Computed values

compound; symmetry; case; functional; remark; configurational energy relative to the ordered P-6m2 structure containing 0% unlike pairs [meV/atom]
WSSe; P-6m2; P-6m2 configuration, 7% heteroatomic pairs; DFT (LDA); doubtful: it includes the strain energy of another functional's geometry; -1.470
MoSeTe; P-3m1; -; rev-vdW-DF2; -; -0.795
WSeTe; P-3m1; P-3m1 configuration, 14% heteroatomic pairs; DFT (LDA); doubtful: it includes the strain energy of another functional's geometry; -0.473